Calculated properties

formula; system; method; remark; vertical level above valence band of 4H-SiC (charge +1 to 0) [eV]; relaxation energy after the vertical transition (charge +1 to 0) [eV]; vertical level above valence band of 4H-SiC (charge 0 to +1) [eV]; relaxation energy after the vertical transition (charge 0 to +1) [eV]; mass-weighted displacement ΔQ between the charge states (+1/0) [amu^½ Å]
interstitial carbon close to the interface of Al2O3 with the (0001) face of 4H-SiC; 4H-SiC(0001)/a-Al2O3, Si face, interface 1, 1.1 Å into a-Al2O3, with 1 Al + 2 O nearest neighbours in charge state +2 and 3 Al + 1 O in charge state -2; DFT-HSE06; "one site in one model; includes a wider rearrangement of the stack; this method missed its lab check; includes rebonding"; 3.03; 1.46; -0.19; 1.77; 7.4